otherwise clean Si(001)-2×1, reaction H* + H* → H2(g) (recombinative desorption) at facing atoms of two dimer rows (Si-H and Ge-H), 2.36 nm² cell by r2SCAN+rVV10 (remark: not checked against measurements; a bare dimer is flat rather than buckled in some state; a state with two lone dangling bonds may have a lower, spin-polarized form; includes a rearrangement after desorption; its electronic state is in doubt) → desorption energy of the gas-phase product -0.37 eV
Si(111), with one CH3 on each top Si atom, etch step (*Si)3Si(CH3) + HF(g) + HF(g) → (*Si)2SiF(CH3) + *SiH + HF(g) (HF breaking the Si-Si back bond, with a second HF as the proton's relay), 1.15 nm² cell by HSE06-D3(BJ)//r2SCAN+rVV10 with a CCSD(T) cluster correction (remark: not checked against measurements; a better way to the gas may need less) → desorption energy E_des of the volatile product 0.25 eV
AlN (10-10) surface, no adsorbates, etch step *NH2 + *NH → *N + NH3(g) (NH3 forming from NH2 and a neighbouring NH; once the site has reacted with 3 HF), in-plane supercell area: 0.93 nm2 by rev-vdW-DF2//r2SCAN+rVV10 (remark: not checked against measurements; a better way to the gas may need less) → desorption energy of the volatile product 1.89 eV
amorphous SiO2 surface bearing 4.1 Si-CH3 groups per square nanometer, etch step (*O)3Si(CH3) + HF(g) + HF(g) → (*O)2SiF(CH3) + *OH + HF(g) (HF breaking the Si-O back bond, with a second HF as the proton's relay), Si site with initial Si-O bond lengths of 1.61, 1.64 and 1.66 Å and Si-C of 1.84 Å, cleavage of the 1.66 Å bond, 1.45 nm² surface cell by HSE06-D3(BJ)//r2SCAN+rVV10 with a ωB97M-V cluster correction (remark: not checked against measurements; a better way to the gas may need less; may include the release of crowding strain; one patch of a glass that a learned potential made; one site of one small amorphous model) → desorption energy E_des of the volatile product 0.34 eV